wurtzite GaN (P63mc), Ge on Ga's site next to interstitial F, charge +1, spin 1/2, about C1 symmetry, nucleus: Ga with 4 N at 1.89 to 1.95 Å, 1.89 Å from the atom with the most spin by DD-PBE0 on HSE06 geometries (remark: this charge is never the stable one; the isotropic part lacks core polarization) → isotropic ⁶⁹Ga hyperfine coupling a -101 MHz, axial ⁶⁹Ga hyperfine coupling b (A∥ = a + 2b) 2.16 MHz